Simulation summary

PBEsol gives B substituting for C (B_C) (next to 3 Ta and 3 V) in TaNbVC₂ in R3m (1 of 14 replaced) a substitution energy of 0.09 eV.
PBEsol predicts that Fe substituting for Co (FeCo) (site 1 of 2) in Mn₂IrCo₂NiGa₂ in P4̄m2 (1 of 8 replaced) has a substitution energy of 0.30 eV.